Compound  Space group  Functional  Result
BaAg₃Al₅  Cmcm  r2SCAN meta-GGA  interband ε2 (0.5 eV) 53; interband ε2 (0.75 eV) 45; interband ε2 (1 eV) 44; interband ε2 (1.25 eV) 36; interband ε2 (1.5 eV) 31; interband ε2 (2 eV) 26
Sb₂Br₉  P3̄m1  r2SCAN+rVV10  interband ε2 (3 eV) 0.80; interband ε2 (5 eV) 2.2
Ca2PdSi2  P4/mbm  r2SCAN meta-GGA  interband ε2 (3 eV) 9.5; interband ε2 (5 eV) 7.7
PbFe(BO3)2  R-3  r2SCAN+U  interband ε2 (0.5 eV) 0.00; interband ε2 (0.75 eV) 0.00; interband ε2 (1 eV) 0.00; interband ε2 (1.25 eV) 0.97; interband ε2 (1.5 eV) 4.4; interband ε2 (2 eV) 6.3
Tm6Ni2Sn  Immm  r2SCAN meta-GGA  interband ε2 (0.5 eV) 77; interband ε2 (0.75 eV) 47; interband ε2 (1 eV) 38; interband ε2 (1.25 eV) 28; interband ε2 (1.5 eV) 23; interband ε2 (2 eV) 18
LaPt2Al  Pnma  r2SCAN meta-GGA  interband ε2 (0.5 eV) 55; interband ε2 (0.75 eV) 43; interband ε2 (1 eV) 33; interband ε2 (1.25 eV) 24; interband ε2 (1.5 eV) 24; interband ε2 (2 eV) 22
ScMo  P4/nmm  r2SCAN meta-GGA  interband ε2 (3 eV) 19; interband ε2 (5 eV) 11
CuZn2  Cmcm  r2SCAN meta-GGA  interband ε2 (0.5 eV) 46; interband ε2 (0.75 eV) 14; interband ε2 (1 eV) 7.8; interband ε2 (1.25 eV) 4.6; interband ε2 (1.5 eV) 4.7; interband ε2 (2 eV) 6.2
Nb₅GeB₂  I4/mcm  r2SCAN meta-GGA  interband ε2 (3 eV) 17; interband ε2 (5 eV) 13
ZrCuGeP  P4/nmm  r2SCAN meta-GGA  interband ε2 (0.5 eV) 49; interband ε2 (0.75 eV) 38; interband ε2 (1 eV) 30; interband ε2 (1.25 eV) 21; interband ε2 (1.5 eV) 21; interband ε2 (2 eV) 20
ZrCoPdZn  F4̄3m  r2SCAN meta-GGA  interband ε2 (3 eV) 13; interband ε2 (5 eV) 10
Ca₃Ir₂Ge₃  Cmcm  r2SCAN meta-GGA  interband ε2 (3 eV) 9.0; interband ε2 (5 eV) 7.0
CaMnCuC  P4/nmm  r2SCAN meta-GGA  interband ε2 (3 eV) 6.7; interband ε2 (5 eV) 7.4
La2Ag3AuGa4  P-4m2  r2SCAN meta-GGA  interband ε2 (0.5 eV) 68; interband ε2 (0.75 eV) 40; interband ε2 (1 eV) 26; interband ε2 (1.25 eV) 21; interband ε2 (1.5 eV) 22; interband ε2 (2 eV) 13
DyRh₃C  Pm3̄m  r2SCAN meta-GGA  interband ε2 (0.5 eV) 19; interband ε2 (0.75 eV) 22; interband ε2 (1 eV) 24; interband ε2 (1.25 eV) 28; interband ε2 (1.5 eV) 24; interband ε2 (2 eV) 21
Y2MgIr  P4/mmm  r2SCAN meta-GGA  interband ε2 (0.5 eV) 89; interband ε2 (0.75 eV) 38; interband ε2 (1 eV) 22; interband ε2 (1.25 eV) 14; interband ε2 (1.5 eV) 11; interband ε2 (2 eV) 14
Ir₃Pt  R3̄m  r2SCAN meta-GGA  interband ε2 (0.5 eV) 251; interband ε2 (0.75 eV) 136; interband ε2 (1 eV) 60; interband ε2 (1.25 eV) 45; interband ε2 (1.5 eV) 34; interband ε2 (2 eV) 30
Ti₃MoGa  Cmcm  r2SCAN meta-GGA  interband ε2 (0.5 eV) 69; interband ε2 (0.75 eV) 55; interband ε2 (1 eV) 43; interband ε2 (1.25 eV) 42; interband ε2 (1.5 eV) 39; interband ε2 (2 eV) 29
CaMn₂Si₂C  P4/mmm  r2SCAN meta-GGA  interband ε2 (0.5 eV) 25; interband ε2 (0.75 eV) 40; interband ε2 (1 eV) 44; interband ε2 (1.25 eV) 32; interband ε2 (1.5 eV) 25; interband ε2 (2 eV) 21
La2IrZn2  C2/m  r2SCAN meta-GGA  interband ε2 (3 eV) 13; interband ε2 (5 eV) 6.7
Sc₅Rh₄Sn  P4/mmm  r2SCAN meta-GGA  interband ε2 (0.5 eV) 63; interband ε2 (0.75 eV) 63; interband ε2 (1 eV) 44; interband ε2 (1.25 eV) 32; interband ε2 (1.5 eV) 23; interband ε2 (2 eV) 15
Ba₅AuIn₄  P4/mmm  r2SCAN meta-GGA  interband ε2 (0.5 eV) 52; interband ε2 (0.75 eV) 37; interband ε2 (1 eV) 24; interband ε2 (1.25 eV) 17; interband ε2 (1.5 eV) 17; interband ε2 (2 eV) 13
Pt5Zn2Sn  Pbam  r2SCAN meta-GGA  interband ε2 (0.5 eV) 33; interband ε2 (0.75 eV) 41; interband ε2 (1 eV) 54; interband ε2 (1.25 eV) 56; interband ε2 (1.5 eV) 59; interband ε2 (2 eV) 29
BaIn₃  Cmcm  r2SCAN meta-GGA  interband ε2 (0.5 eV) 58; interband ε2 (0.75 eV) 52; interband ε2 (1 eV) 43; interband ε2 (1.25 eV) 30; interband ε2 (1.5 eV) 29; interband ε2 (2 eV) 32